DFT results

formula	case	functional	remark	axial hyperfine parameter b of copper-63 (A∥ = a_iso + 2b) [MHz]
baddeleyite-type hafnium(IV) oxide	copper interstitial defect next to a magnesium-for-hafnium substitution (Cu_i–Mg_Hf), charge 0, spin 1/2, about C1 symmetry, nucleus: Cu with 4 O at 1.90 to 1.95 Å, 1 Mg at 2.46 Å and 1 Hf at 2.65 Å, part of the defect and with the most spin	DD-PBE0 on HSE06 geometries	transition-metal guests' couplings missed their lab check; the orbital term is left out, and may be large	-259
alpha-quartz silicon(IV) oxide	copper interstitial defect next to a gallium-for-silicon substitution (Cu_i–Ga_Si), charge +1, spin 1/2, about C1 symmetry, nucleus: Cu with 4 O at 1.85 to 2.37 Å, part of the defect and with the most spin	hybrid DFT (HSE06)	transition-metal guests' couplings missed their lab check; the orbital term is left out, and may be large	-269